## cubic IrAl (No. 221), Ti atom occupying an Al lattice site (TiAl)
LAK + defect scattering theory results
remark: not checked against measurements; spin-orbit coupling would change it
residual resistivity per atomic percent in the dilute limit: 14.1 μΩ cm per at.%

## cubic ruthenium monosilicide (No. 221), O substituting for Ru in an off-center position
r2SCAN + defect scattering theory results
remark: not checked against measurements; may not be converged with the cell's size
residual resistivity per atomic percent in the dilute limit: 11.2 μΩ cm per at.%

## cubic rhodium metal (No. 225), substitutional Ti (TiRh)
r2SCAN + defect scattering theory results
residual resistivity per atomic percent in the dilute limit: 2.58 μΩ cm per at.%

## Al3Sc (Pm-3m), off-center H on Al's site
RPBE + defect scattering theory results
remark: not checked against measurements
residual resistivity per atomic percent in the dilute limit: 9.70 μΩ cm per at.%